ωB97M-V//r2SCAN+rVV10 predicts that bis(ethylcyclopentadienyl)ruthenium adsorbed on a full inhibitor layer of 1,3-dimethylimidazol-2-ylidene (bound by IMe + H* → C5H9N2*; 0.7 per nm²) on methylated amorphous SiO2 as a model for SiOCH, with 2.8 Si–CH3 nm⁻² and 1.4 OH nm⁻² (1.45 nm² periodic slab model) (remark: not checked against measurements; one patch of a glass that a learned potential made; the slab may have a lower form) has a molecular adsorption energy (negative if bound) of -0.98 eV.